## FePt₂Pd [Pmmm]
EAM (force field) results
remark: without LO-TO splitting
top optical phonon: 215 cm-1

## hcp Ni [P63/mmc], -1.6% uniaxial strain along [1-100]
MEAM (force field) results
remark: without LO-TO splitting
top optical phonon: 309 cm-1

## ZrSnO₄ [Cmmm], -1% isotropic strain within the (010) plane
PBEsol results
remark: without LO-TO splitting
top optical phonon: 767 cm-1

## B2 TaMo, +1% isotropic strain within the (111) plane
PBE results
remark: without LO-TO splitting
top optical phonon: 221 cm-1